beta-oxygen [R-3m] was studied in CHGNet 0.3.0+D3(BJ) (machine-learned potential) (remark: doubtful: it relaxed to a cell whose proportions differ from the given one's by over 8%), where its V/N equals 21.0 Å³ per atom.
Within rev-vdW-DF2, FePS4 [C2/m] is found to have a magnetic moment per atom of 0.17 μB/atom.
monoclinic Sn2CrTe6 [C2/m] was studied in HSE, where its highest spin magnetic moment among all atomic sites equals 3.322 Bohr magnetons.
triclinic C2H7N3S2 [P-1] was studied in DD-r2SCANH, where its computed band gap Eg equals 3.40 eV.
tetragonal Ru3IrNiAl5 [P4mm] was studied in r²SCAN, where its V/N equals 13.0 Å³ per atom.
Within HSE, hexagonal CaPtO3 [P6322] (remark: doubtful) is found to have an average electron effective mass of 1.60 m_e.
trigonal Cd2Mg6S5Te3 [P3m1] (-1% isotropic strain within the (0001) plane) was studied in TASK, where its average electron effective mass equals 0.40 m_e.
Within HSE, trigonal Ti2SiWC4 [P3m1] is found to have a computed band gap Eg of 0.00 eV.
rhombohedral KRhSe2 [R-3m] was studied in BLYP, where its computed band gap Eg equals 0.81 eV.
trigonal Co8RuIr [P3m1] was studied in GGA-PBEsol, where its E_form equals 0.09 eV per atom.
Within GGA-PBEsol, tetragonal Ca2LuPd7P3 [I-4m2] (remark: without LO-TO splitting) is found to have a top zone-centre optical mode of 383 1/cm.
Within MACE-MPA-0 (machine-learned potential), orthorhombic Mn2C [Pnnm] (ε_[010] = -0.8%, uniaxial) is found to have a V/N of 9.3 Å³ per atom.
hexagonal titanium carbide [P-6m2] was studied in r²SCAN, where its mass density equals 4.607 g/cm³, its mean nearest-neighbour (NN) spacing equals 2.213 angstrom, its unit cell dimension a equals 3.043 angstrom, its lattice parameter c equals 2.691 angstrom and its mean Ti-site bond distance (CN = 6) equals 2.213 angstrom. Experiment gives TiC (NaCl type, Fm-3m) a density of 4.938 g/cm³ (X-ray density).
trigonal H2Hg2O3 [P-3m1] was studied in rev-vdW-DF2, where its E_form equals -0.55 eV per atom.
monoclinic BiCrBr6 [C2] was studied in LAK (remark: doubtful: it includes the strain energy of another functional's geometry), where its E_form equals -1.11 eV per atom.
tetragonal Ba2Pb4HfO8 [I4/mmm] (at a pressure of 3 GPa) was studied in DFT-LDA, where its computed minimum direct energy gap equals 0.930 eV.
A two-dimensional crystal of arsenic selenide (+2.4% in-plane biaxial strain) was studied in MACE-MPA-0 (machine-learned potential), where its energy difference ΔE with respect to the unstrained lattice equals 5.233 meV atom⁻¹ and its mean in-plane stress (σxx + σyy)/2 (negative in compression) equals 0.858 N/m.
BaCdGeS4 [P21/m] was studied in WC+SOC, where its average electron effective mass equals 0.57 m_e.
Within PBEsol+DMFT, monoclinic Mn2Ru5RhGa4 [Cm] (+2% isotropic strain within the (010) plane) (remark: not the ground state) is found to have a largest paramagnetic-state d-shell local moment at long times of 3.091 Bohr magnetons and a highest instantaneous on-site magnetic moment of the d electrons of 3.369 Bohr magnetons.
TaCu6Al5 [Cmmm] (+2.4% biaxial strain in the (001) plane, other dimensions held) was studied in PET-OMAD-S (machine-learned potential) (remark: doubtful: it relaxed to a cell whose proportions differ from the given one's by over 8%), where its energy difference ΔE with respect to the unstrained lattice equals 11.79 meV atom⁻¹ and its average in-plane stress (tensile positive) equals 5.604 GPa.
Within DFT-LDA, monoclinic ordered Sr3As1.5P0.5 [Cm] is found to have a hole eff. mass (directional harmonic avg.) of 0.251 m_e.
Within MACE-MPA-0+D3(BJ) (machine-learned potential), TiPd2O6 [P-31m] (remark: without LO-TO splitting) is found to have a top zone-centre optical mode of 674 1/cm.
Within r²SCAN, monoclinic Mg2Ta2O7 [C2/m] (ε_[100] = -1.5%, uniaxial) is found to have a unit cell dimension a of 6.455 angstrom, a b of 8.837 angstrom, a lattice parameter c of 5.312 angstrom, a mass density of 5.836 g/cm³, a mean nearest-neighbour (NN) spacing of 1.895 angstrom and a minimum first-shell coordination distance d_min of Mg of 2.007 angstrom.
Pb2Se3 [R-3c] was studied in rev-vdW-DF2, where its V/N equals 31.2 Å³ per atom.
Within GGA-PBEsol, La2Ni4CoSi3 [P-4m2] is found to have a N(E) within ~0.2 eV of EF of 0.909 states/eV per atom, a spin polarization near EF of -22.35 % and a highest spin magnetic moment among all atomic sites of 1.571 Bohr magnetons.
MoPt3NiSi7 [Pmm2] was studied in r²SCAN, where its computed band gap Eg equals 0.00 eV.
rhombohedral Hf2MnCo3 [R-3m] was studied in WC, where its N(E) within ~0.2 eV of EF equals 1.129 states/eV per atom, its spin polarization near EF equals 8.04 % and its highest spin magnetic moment among all atomic sites equals 1.796 Bohr magnetons.
Within DFT-LDA, LiCo3C [Pm-3m] (remark: doubtful: it includes the strain energy of another functional's geometry) is found to have an E_form of 0.01 eV per atom.
Within GGA-PBEsol, rhombohedral V2WMn2 [R-3m] is found to have a V/N of 12.4 Å³ per atom.
Within HSE, tetragonal LaCrRh6 [P4/mmm] (remark: without LO-TO splitting) is found to have a top zone-centre optical mode of 255 1/cm.
hexagonal Au2Sn3 [P63/mmc] was studied in PET-OMat-S (machine-learned potential), where its V/N equals 25.1 Å³ per atom.
tetragonal Y2CoNi4Ge3 [P-4m2] was studied in r²SCAN, where its N(E) within ~0.2 eV of EF equals 0.643 states/eV per atom, its spin polarization near EF equals -14.45 % and its highest spin magnetic moment among all atomic sites equals 1.961 Bohr magnetons.